{"formula": "methylated a-SiO2 (SiOCH model) with 2.8 Si-CH3 and 1.4 OH per nm²", "case": "(1-ethyl-1,4-cyclohexadiene)(ethylbenzene)ruthenium adsorbed on a full inhibitor layer of (dimethylamino)trimethylsilane (bound by SiMe3(NMe2) + H* → SiC3H9* + C2H7N; 0.7 per nm²), 1.45 nm² supercell, gas pressure 10 Pa", "xc": "transition-state theory on optB88-vdW//r²SCAN+rVV10", "remark": "not checked against measurements; crowded by its periodic images; one patch of a glass that a learned potential made; the slab may have a lower form; with estimated vibrations", "log10 of the equilibrium fractional coverage by the intact molecule, ignoring reactions (250 °C)": -5.4}